Simulation summary

AlBi2O6Sc (space group Cm) / DFT-r2SCAN / mean electronic relative permittivity 5.117 / long-wavelength refractive index (mean over directions) 2.262
BaSrGe (space group F-43m) / LC-ωPBE / calculated smallest direct gap 4.554 eV
LiZnP (lithium zinc phosphide) (space group P63mc) / PET-OMat-S (machine-learned potential) / formation energy -0.52 eV/atom
MoNiRu2 (space group P-6m2), P = 1.5 GPa / DFT-HSE06 / volume 13.2 Å³/atom
Hf4ZnO2S (space group P-6m2) / MACE-MPA-0 (machine-learned potential) / lowest optical phonon at the zone centre (negative if imaginary) 41.96 cm⁻¹
Pb4SnSe2Te3 (space group R3m) / HSEsol+SOC (remark: doubtful: the k-points may have missed a band edge, or a crossing of bands) / calculated smallest direct gap 0.209 eV
AgHg2BSe4 (space group I-4), +0.8% biaxial strain in the (001) plane / LC-ωPBE / calculated band gap 5.00 eV
BrF5 (bromine pentafluoride) (space group Cmc21), P = 3 GPa / r2SCAN+D3(BJ) / lattice constant a 6.036 Å / lattice constant b 6.790 Å / lattice constant c 7.563 Å / density 3.748 g/cm³ / mean distance to the nearest neighbour 1.765 Å / shortest distance from F to its first shell of neighbours 1.711 Å [experiment: BrF5 (Cmc21) at ambient pressure: density = 3.09 g/cm³ (212 K)]
B5InP3Sb3 (space group P3m1) / r2SCAN+rVV10 / density of states within about 0.4 eV of the Fermi level 0.137 states/eV per atom
CoGeRe (space group P63/mmc) / DFT-HSE06 / density of states within about 0.2 eV of the Fermi level 0.949 states/eV per atom
low cristobalite (silica), +1% equibiaxial strain in (001) / DFT-r2SCAN / lowest optical phonon at the zone centre (negative if imaginary) 52.76 cm⁻¹
VIr2Ni2 (space group C2/m) / DFT-PBEsol / lowest optical phonon at the zone centre (negative if imaginary) 119.7 cm⁻¹